r2SCAN predicts that FeCo2Al8 (Immm) has a net spin moment of 0.00 μB per atom.
AFQMC on cohesion (with the RPA's size correction) gives SbSiSe (C2/m) an AFQMC cohesive energy of 3.582 eV/atom and a correlation share of E_coh of 55 %.
r2SCAN predicts that Mn3GeO6 (R3) has a shear modulus of 69 GPa and a Young's modulus of elasticity of 185 GPa.
r2SCAN+rVV10 gives the (010) face of Sb3AsS6 (Pmc21) a surface energy γ of 0.34 J/m^2.
r2SCAN gives Pd2AuCd8 (Immm) a mean atomic volume of 19.4 Å³/atom.
derived from the RPA on the volume (on r2SCAN's orbitals) predicts that Th2SbN2 (I4/mmm) has a volumetric thorium density ρ_Th (RPA) of 6.86 g/cm³.
r2SCAN gives Mn2Fe3Al3 (Immm) a mean atomic volume of 13.1 Å³/atom.
r2SCAN gives the (041) face of NaPtPb2 (Cmcm) a surface energy γ of 0.42 J/m^2.
r2SCAN gives Nb2CrB2 (P4/mbm) (remark: the magnetic order is undecided) a net spin moment of 0.03 μB per atom.
r2SCAN gives Cr2F5 (C2/c) a shear modulus of 33 GPa and a Young's modulus of elasticity of 81 GPa.
r2SCAN+rVV10 predicts that NaZn2InTe4 (I-42m) has a mean atomic volume of 32.4 Å³/atom.
r2SCAN gives Ra3Ge4P6 (P21/m) a shear modulus of 30 GPa and a Young's modulus of elasticity of 73.7 GPa.
r2SCAN gives TiNiPt6 (P4/mmm) a mean atomic volume of 14.7 Å³/atom.
r2SCAN+rVV10 gives Cd5Te4S (P3m1) a bulk modulus of 45 GPa.
r2SCAN+rVV10 gives LiVTe2 (C2/m) a formation energy per atom of -0.78 eV/atom.
r2SCAN+rVV10 predicts that Ca2OI2 (Ibam) has a net spin moment of 0.00 μB per atom.
r2SCAN gives KLiTiF6 (Pnma) a formation energy per atom of -3.52 eV/atom.
r2SCAN predicts that Fe5Ge2 (C2/m) has a maximum local moment m_max of 2.74 μB, a magnetization of 1.75 T, an absolute spin polarisation at the Fermi level of 38.7 % and a min(E_non-FM) − E_FM of 73 meV per magnetic atom.
r2SCAN gives BiTiRuO6 (P312) a mean atomic volume of 12.6 Å³/atom.
HSE06 gives CuFeO3 (R-3) a maximum local moment m_max of 3.90 μB and a magnetization of 0.72 T.
r2SCAN predicts that the (110) face of KGa3 (I-4m2) has a surface energy γ of 0.58 J/m^2.
r2SCAN+rVV10 gives InGeAs (Imm2) a net spin moment of 0.00 μB per atom.
HSE06 predicts that Ga2GeO5 (Pnnm) has a mean atomic volume of 12.3 Å³/atom.
r2SCAN gives Y2Zr8O19 (P-4m2) a mean atomic volume of 11.8 Å³/atom.